Ti7C3N4 (R-3m), boron substituting for nitrogen (B_N) (site 2 of 2), with 25% boron / TM / density of states within about 0.4 eV of the Fermi level 0.343 states/eV per atom
Hf2Ru6B (Fm-3m), carbon substituting for boron (C_B), 1 out of 4 / hybrid DFT (HSE06) / density of states within about 0.4 eV of the Fermi level 0.713 states/eV per atom
TiV5W2 (I4/mmm), Sc substituting for Ti, 1 in 4 / DFT (PBEsol) / density of states within about 0.4 eV of the Fermi level 1.388 states/eV per atom
fcc Au / HLE17 / density of states within about 0.4 eV of the Fermi level 0.272 states/eV per atom
Ag2Cu (P-3m1), gold substituting for silver (Au_Ag) (site 2 of 3), 1 out of 24 / DFT (r2SCAN) / density of states within about 0.4 eV of the Fermi level 0.270 states/eV per atom
Sr5Ir3O12 (P-62m), Pt substituting for Ir, 1 in 6 / DFT (PBEsol) / density of states within about 0.4 eV of the Fermi level 0.493 states/eV per atom
Ba5Al6 (P-6m2) / BEEF-vdW / density of states within about 0.4 eV of the Fermi level 0.687 states/eV per atom
Co7Al (Fm-3m) / DFT-LDA / density of states within about 0.4 eV of the Fermi level 1.534 states/eV per atom / spin polarisation near the Fermi level -42.25 % / largest spin moment on one atom 1.360 μB
Si2CGe (Pm), neutral silicon vacancy (V_Si) (site 8 of 8), 32-atom simulation cell / DFT (r2SCAN) / density of states within about 0.4 eV of the Fermi level 0.138 states/eV per atom
L12 ScAl3 (Pm-3m) / rev-vdW-DF2 / density of states within about 0.4 eV of the Fermi level 0.322 states/eV per atom
ZrIrGa5 (P4/mmm) / DFT (PBEsol) / density of states within about 0.4 eV of the Fermi level 0.377 states/eV per atom
Zr5InPb3 (P6_3/mcm), mercury substituting for indium (Hg_In), 1 out of 4 / hybrid DFT (HSE06) / density of states within about 0.4 eV of the Fermi level 0.531 states/eV per atom
Ti3WSi8 (C222), aluminum substituting for silicon (Al_Si) (next to 9 Si, 4 Ti and 1 W), 1 out of 16 / DFT (r2SCAN) / density of states within about 0.4 eV of the Fermi level 0.297 states/eV per atom
Sr7Au3 (P6_3mc), barium substituting for strontium (Ba_Sr) (site 1 of 3), with 3.57% barium / HSEsol / density of states within about 0.4 eV of the Fermi level 0.650 states/eV per atom
Ca4Au5Si3 (Cm), neutral calcium vacancy (V_Ca) (next to 6 Au, 4 Ca and 6 Si), 36-atom simulation cell / DFT (r2SCAN) / density of states within about 0.4 eV of the Fermi level 0.338 states/eV per atom
Mg2Hf2Zr (I4/mmm), neutral magnesium vacancy (V_Mg), 25-atom simulation cell / r2SCAN+SOC / density of states within about 0.4 eV of the Fermi level 0.735 states/eV per atom